Calculated properties

crystal; system; theory; remark; result
a-InGaZnO₄ (low density, 5.53 g/cc); "O atom (bonded to 1 In, 1 Ga and 1 Zn; 2.72 Å from the defect) at an O vacancy holding one H (charge +1; as H on metal; the missing O was bonded to 1 Ga and 2 Zn; nearest metals Zn at 2.1 Å, Ga at 2.2 Å, Zn at 2.5 Å, Zn at 3.3 Å and Ga at 3.8 Å)"; LAK on r2SCAN geometries; "such values missed their lab check; a learned potential made the glass; includes a lasting rearrangement of the glass"; C_Q(¹⁷O) 4.15 MHz
amorphous InGaZnO_x (In/Ga/Zn molar ratio 5/1/6); O atom (bonded to 2 In and 2 Zn at 1.95 to 2.24 Å), undefected host, quenched structure no. 3; DFT (r2SCAN); "such values missed their lab check; a learned potential made the glass"; "C_Q(¹⁷O) -1.07 MHz; electric-field-gradient (EFG) asymmetry η 0.47"
amorphous InGaZnO_x (In/Ga/Zn molar ratio 5/1/3); "O atom (bonded to 1 Ga and 3 Zn; 3.01 Å from the defect) at an O vacancy holding one H (charge +1; as H on metal; the missing O was bonded to 1 Ga and 2 Zn; nearest metals Ga at 1.9 Å, Zn at 2.0 Å, Zn at 2.3 Å, In at 3.0 Å and Ga at 3.4 Å)"; LAK on r2SCAN geometries; "such values missed their lab check; a learned potential made the glass"; C_Q(¹⁷O) -1.37 MHz
amorphous In-Ga mixed oxide with a molar In-to-Ga ratio of 3:1; O atom (bonded to 4 In at 2.04 to 2.30 Å), undefected host, quenched structure no. 4; LAK on r2SCAN geometries; "such values missed their lab check; a learned potential made the glass"; C_Q(¹⁷O) -2.72 MHz
amorphous In-Zn oxide (In:Zn = 1:1); "O atom (bonded to 3 In; 3.84 Å from the defect) at interstitial H (charge -1; as H on metal; nearest metals Zn at 1.7 Å, In at 1.8 Å, Zn at 2.5 Å, In at 2.8 Å and Zn at 3.3 Å)"; HSE06 on r2SCAN geometries; "such values missed their lab check; a learned potential made the glass; usually not the lowest form at this charge"; C_Q(¹⁷O) 5.83 MHz
amorphous InGaZnO_x (In/Ga/Zn molar ratio 2/2/1); "O atom (neighbours Zn at 1.86 Å (which has 4 O), Zn at 1.86 Å (5 O), In at 2.07 Å (6 O); 2.75 Å from the defect) at interstitial H (charge -1; as H on metal; nearest metals Zn at 1.6 Å, In at 1.9 Å, In at 3.0 Å, Zn at 3.3 Å and Zn at 3.3 Å)"; LAK on r2SCAN geometries; "such values missed their lab check; a learned potential made the glass; usually not the lowest form at this charge; includes a lasting rearrangement of the glass"; "C_Q(¹⁷O) 4.04 MHz; electric-field-gradient (EFG) asymmetry η 0.51"
amorphous InGaZnO_x (In/Ga/Zn molar ratio 2/1/1); "O atom (bonded to 2 Ga and 1 Zn; to 1 In, 1 Ga and 1 Zn without the defect; 2.27 Å from the defect) at an O vacancy holding two H (charge +2; as one H on metal and a hydroxyl; the missing O was bonded to 1 In, 1 Ga and 2 Zn; nearest metals In at 1.8 Å, Zn at 2.0 Å, Zn at 2.2 Å, Ga at 2.4 Å and Zn at 3.6 Å)"; HSE06 on r2SCAN geometries; "such values missed their lab check; a learned potential made the glass"; C_Q(¹⁷O) 4.07 MHz
amorphous In-Ga-Zn oxide (In:Ga:Zn = 4:2:3); "O atom (bonded to 2 In, 1 Ga and 1 Zn; 2.82 Å from the defect) at an O vacancy (charge 0; the missing O was bonded to 1 In, 1 Ga and 1 Zn; nearest metals Ga at 1.5 Å, In at 1.7 Å, Zn at 2.3 Å, In at 3.2 Å and Zn at 3.4 Å)"; LAK on r2SCAN geometries; "such values missed their lab check; a learned potential made the glass"; C_Q(¹⁷O) 2.04 MHz